Computed values

We ran ωB97M-V//ωB97X-D3(BJ) on gaseous AlH3(PMe3) (name: trihydrido(trimethylphosphine)aluminium) (remark: the ion is at best metastable) and found that its Al 3p share of the extra electron's orbital in the fragmented anion is 81 %, its Al 3s share of the extra electron's orbital in the fragmented anion is 10 %, its H 1s share of the extra electron's orbital in the fragmented anion is 6 % and its root-mean-square radius of the extra electron's orbital in the fragmented anion is 2.2 Å.
We ran ωB97M-V//ωB97X-D3(BJ) on gaseous AlCl(NH3) (name: amminechloroaluminium) (remark: the ion is at best metastable) and found that its Al 3p share of the extra electron's orbital in the fragmented anion is 93 %, its Cl 3p share of the extra electron's orbital in the fragmented anion is 4 % and its root-mean-square radius of the extra electron's orbital in the fragmented anion is 2.8 Å.